the aqueous cleavage of the Si-N bond of SiCl(OH)2-NHSiH3 (a cluster model of nitride with leftover Cl) by OH⁻ with N(CH3)4⁺ (extra explicit H2O: 3, etchant: 1 mol/L, preassociated, mechanism: associative) was studied in PBE0-D3(BJ)/SMD//B3LYP-D4 (remark: this method missed its lab check; ωB97M-V's Si-N barriers are far below those from measured etch rates), where its Gibbs energy barrier at 25 °C (largest rise from the reactants or any minimum reached first) equals 69.4 kJ/mol and its log10 of the Eyring rate per bond in s⁻¹ (25 °C, 1 mol/L of preassociated etchant) equals 0.6.
Within ωB97M-V/C-PCM//B3LYP-D4, scission of the In-O linkage in In(OH)2(H2O)-OSn(OH)3, a cluster model for an oxide containing In, Ga, Zn or Sn such as IGZO or ITO, by the OH⁻ anion in water (hydrolysis in 1 M etchant with 3 extra explicit solvent waters) (remark: this method missed its lab check; the metal has fewer neighbors than in many solids, so may react far more easily than its film; the metal may hold too few waters; ωB97M-V's barriers on metals are below measured ones; forms with a further bridge, which can be much lower, were left out) is found to have a Gibbs energy barrier at 25 °C (largest rise from the reactants or any minimum reached first) of 35.6 kJ/mol and a log10 of the Eyring rate per bond in s⁻¹ (25 °C, 1 mol/L of etchant) of 6.6.
Within r2SCAN-D4/SMD//B3LYP-D4, the aqueous cleavage of the Ge-Si bond of GeH2(OH)-SiH3 (a cluster model of SiGe) by water (helped by H3PO4) (3 further explicit waters, etchant at 1 mol/L, direct path with no adduct) (remark: this method missed its lab check; ωB97M-V's barriers for Ge and SiGe are far above those from measured etch rates) is found to have a Gibbs energy barrier at 25 °C (largest rise from the reactants or any minimum reached first) of 160.0 kJ/mol and a log10 of the Eyring rate per bond in s⁻¹ (25 °C, 1 mol/L of etchant) of -15.2.
Ge cluster model GeH2(GeH3)-GeH3 undergoing Ge-Ge oxidation by HO2⁻ in water (etchant conc. 1 M, single-step oxidation, 6 added explicit H₂O) was studied in ωB97M-V/SMD//B3LYP-D4 (remark: this method missed its lab check; probably too high, as this functional overestimates saddles with a long O-O bond; ωB97M-V's barriers for Ge and SiGe are far above those from measured etch rates), where its Gibbs energy barrier at 25 °C (largest rise from the reactants or any minimum reached first) equals 123.7 kJ/mol, its log10 of the Eyring rate per bond in s⁻¹ (25 °C, 1 mol/L of etchant) equals -8.9 and its log10 of the second-order Eyring rate constant per bond in L mol⁻¹ s⁻¹ (25 °C, dilute limit) equals -8.9.
Within ωB97M-V/SMD//B3LYP-D4, Si(OH)3–CH3 + HF (aqueous Si–C cleavage, low-k organosilicate cluster model) (1 M etchant, no further explicit water, associative path) (remark: this method missed its lab check) is found to have a Gibbs energy barrier at 25 °C (largest rise from the reactants or any minimum reached first) of 158.1 kJ/mol, a log10 of the Eyring rate per bond in s⁻¹ (25 °C, 1 mol/L of etchant) of -14.9 and a log10 of the second-order Eyring rate constant per bond in L mol⁻¹ s⁻¹ (25 °C, dilute limit) of -14.9.
Within ωB97M-V/SMD//B3LYP-D4, the aqueous reaction in which the ClO⁻ anion oxidizes the germanium–silicon bond of the SiGe model cluster Ge(OH)3-SiH3 (with 3 extra water molecules treated explicitly, 1 mol L⁻¹ etchant, oxidation via a multistep mechanism) (remark: this method missed its lab check; only the oxidant's O transfer was searched, and its Cl transfer may be much faster; ωB97M-V's barriers for Ge and SiGe are far above those from measured etch rates) is found to have a Gibbs energy barrier at 25 °C (largest rise from the reactants or any minimum reached first) of 32.3 kJ/mol, a log10 of the Eyring rate per bond in s⁻¹ (25 °C, 1 mol/L of etchant) of 7.1 and a log10 of the second-order Eyring rate constant per bond in L mol⁻¹ s⁻¹ (25 °C, dilute limit) of 7.1.
the aqueous cleavage of the Si-C bond of Si(OH)-CH2 at a corner of the cage Si4(CH2)6, whose other corners bear H (a cluster model of SiC) by OH⁻ (3 further explicit waters, etchant at 1 mol/L, associative path) was studied in PBE0-D3(BJ)/SMD//B3LYP-D4 (remark: this method missed its lab check), where its Gibbs energy barrier at 25 °C (largest rise from the reactants or any minimum reached first) equals 132.8 kJ/mol and its log10 of the Eyring rate per bond in s⁻¹ (25 °C, 1 mol/L of etchant) equals -10.5.
Within r2SCAN-D4/SMD//B3LYP-D4, the aqueous reaction Si(OH)3-OH + H3O⁺ (acid hydrolysis of the Si-O bond) (microsolvated by 4 extra waters, 1 mol/L etchant, associative route) (remark: this method missed its lab check; probably too high, as the hydronium must stay beside the bond) is found to have a Gibbs energy barrier at 25 °C (largest rise from the reactants or any minimum reached first) of 60.4 kJ/mol and a log10 of the Eyring rate per bond in s⁻¹ (25 °C, 1 mol/L of etchant) of 2.2.